DFT results

With r²SCAN, we obtain for Hf3 Pd2 Ru1 in P4/mmm a cell volume per atom of 17.7 Å^3/atom.
With r²SCAN, we obtain for Ga1 Li4 O6 Pd1 in C2 a site-resolved magnetic moment (Pd) of 0.24 μB.